crystal; space group; theory; cohesive energy [eV/atom]; states at Fermi level [per eV per atom]
NiFeAl2S5; Cm; r²SCAN+rVV10; 4.53; 0.153